Computed values

hybrid DFT (HSE06) predicts that monoclinic Ba2NpTaO6 (C2/m) has a calculated bandgap energy of 1.61 eV.